Formula, Symmetry, System, Functional, Result
tetragonal Ir3Ni, "P4/mmm, tetragonal", "neutral vacancy on the Ni sublattice (V_Ni), 32-atom cell", r2SCAN, "near-Fermi-level density of states (DOS, window half-width ≈ 0.4 eV) 1.029 states/eV per atom"
rhombohedral Ba2Mg3Ag, "R-3m, rhombohedral", -, HISS, "near-Fermi-level density of states (DOS, window half-width ≈ 0.4 eV) 0.747 states/eV per atom"
4Hb-TaS2, "P6_3/mmc, hexagonal", "Sb substituting for Ta (Sb_Ta) (site 1 of 2), 1 in 12", PBEsol, "near-Fermi-level density of states (DOS, window half-width ≈ 0.4 eV) 0.516 states/eV per atom"
CuHfP2, P4/nmm, "Co substituting for Cu, 1 in 8", r2SCAN, "near-Fermi-level density of states (DOS, window half-width ≈ 0.4 eV) 0.275 states/eV per atom"
Ni3C, R-3c, "Si substituting for C, 1 in 8", PBEsol, "near-Fermi-level density of states (DOS, window half-width ≈ 0.4 eV) 0.611 states/eV per atom"
Cu11Ga3, Pm, "neutral Ga vacancy (site 2 of 2), 28-atom cell", HSE12s, "near-Fermi-level density of states (DOS, window half-width ≈ 0.4 eV) 0.231 states/eV per atom"
rhombohedral MnFe4Co3, "R-3m, rhombohedral", "Li substituting for Mn (Li_Mn), 1 in 4", r2SCAN+rVV10, "near-Fermi-level density of states (DOS, window half-width ≈ 0.4 eV) 0.460 states/eV per atom; spin polarization near the Fermi level -32.00 %; net μ_spin per cell 73.14 Bohr magnetons; maximum local spin moment 3.224 Bohr magnetons"
Hf2Fe3Sn, P63/mmc, "neutral Sn vacancy, 36-atom cell", r2SCAN+rVV10, "near-Fermi-level density of states (DOS, window half-width ≈ 0.4 eV) 0.636 states/eV per atom; spin polarization near the Fermi level -22.66 %; net μ_spin per cell 29.17 Bohr magnetons; maximum local spin moment 2.474 Bohr magnetons"
orthorhombic Y2Pt3PdGa4, "C222, orthorhombic", "Ge substituting for Ga (Ge_Ga) (site 2 of 3), 1 in 12", rMS-RPBEl, "near-Fermi-level density of states (DOS, window half-width ≈ 0.4 eV) 0.497 states/eV per atom"
tetragonal HfTe, "P4/nmm, tetragonal", "Bi substituting for Hf (Bi_Hf), 1 in 16", r2SCAN+D3(BJ), "near-Fermi-level density of states (DOS, window half-width ≈ 0.4 eV) 0.504 states/eV per atom"
Sc2HfN3, P-3m1, "C substituting for N (next to 3 Hf and 3 Sc), 1 in 12", OFR2, "near-Fermi-level density of states (DOS, window half-width ≈ 0.4 eV) 0.159 states/eV per atom"
tetragonal La4Al3O10, "I4/mmm, tetragonal", -, LDA, "near-Fermi-level density of states (DOS, window half-width ≈ 0.4 eV) 0.169 states/eV per atom"
monoclinic Ba2LaHfO6, "C2/m, monoclinic", "Nb substituting for Hf (Nb_Hf), 1 in 4", r2SCAN, "near-Fermi-level density of states (DOS, window half-width ≈ 0.4 eV) 0.807 states/eV per atom"
hexagonal Hf4ZnInN2, "P-6m2, hexagonal", "neutral vacancy on the Hf sublattice (V_Hf) (site 2 of 2), 32-atom cell", r2SCAN, "near-Fermi-level density of states (DOS, window half-width ≈ 0.4 eV) 0.365 states/eV per atom"
TaW2Mo5, I4/mmm, -, HSE06, "near-Fermi-level density of states (DOS, window half-width ≈ 0.4 eV) 0.383 states/eV per atom"
tetragonal Fe4Co3, "I4/mmm, tetragonal", "neutral vacancy on the Co sublattice (V_Co) (site 1 of 2), 35-atom cell", PBEsol, "near-Fermi-level density of states (DOS, window half-width ≈ 0.4 eV) 0.749 states/eV per atom; spin polarization near the Fermi level -50.51 %; net μ_spin per cell 77.13 Bohr magnetons; maximum local spin moment 2.788 Bohr magnetons"